First-principles data

optB88-vdW run on Ta2W2MoS10 (space group Cm, no. 8), freestanding sheet, 1 monolayer finished: valence band maximum below the vacuum level = 5.84 eV
HSE06 run on vacancy-ordered double perovskite cesium hafnium bromide(111) surface (space group Fm-3m, no. 225), film 6.2 angstroms in thickness finished: valence band maximum below the vacuum level = 7.12 eV
HSE06 run on Pb2CdSeTe2(11-20) surface (space group P3m1, no. 156), film 6.6 angstroms in thickness finished: valence band maximum below the vacuum level = 5.19 eV
LDA run on HfTeSe4 (space group C2/m), sheet, 2 layers finished: valence band maximum below the vacuum level = 5.77 eV
r2SCAN+D4 run on Ga4TeSeS2, sheet (remark: doubtful) finished: valence band maximum below the vacuum level = 5.53 eV
r2SCAN run on BaAg2SiSe2Te2 (space group Fmm2), (110) surface, 3.6 Å film finished: valence band maximum below the vacuum level = 5.45 eV
r2SCAN+rVV10 run on In2TeSe (space group P-3m1, no. 164), freestanding sheet, 2 layers thick finished: valence band maximum below the vacuum level = 5.77 eV
GAM run on Y3Sc2InN6 (space group Cmmm), (010) surface, 14.2 Å film finished: valence band maximum below the vacuum level = 3.35 eV
HSE06 run on Cd5S3Te2(100) surface (space group Imm2, no. 44), film 8.6 angstroms in thickness finished: valence band maximum below the vacuum level = 6.24 eV
BEEF-vdW run on CaAg2GeS4 (space group I222), (100) surface, 10.2 Å film finished: valence band maximum below the vacuum level = 5.81 eV
LDA run on wolframite-type MgMoO4 (space group P2/c), (001) surface, 4.9 Å film finished: valence band maximum below the vacuum level = 8.17 eV
PBEsol run on YSc2In2N5(110) surface (space group I4/mmm, no. 139), film 7.0 angstroms in thickness finished: valence band maximum below the vacuum level = 3.81 eV
vdW-DF3-opt2 run on lithium gallium oxide(110) surface (space group I-42d, no. 122), film 9.5 angstroms in thickness finished: valence band maximum below the vacuum level = 6.49 eV
r2SCAN+rVV10 run on LiMnF4(001) surface (space group P21/c, no. 14), film 13.1 angstroms in thickness finished: valence band maximum below the vacuum level = 7.10 eV
LDA run on WSSe (space group Pm, no. 6), freestanding sheet, 2 layers thick (remark: doubtful) finished: valence band maximum below the vacuum level = 5.49 eV
r2SCAN run on In4P3As(11-20) surface (space group R3m, no. 160), film 8.4 angstroms in thickness finished: valence band maximum below the vacuum level = 5.38 eV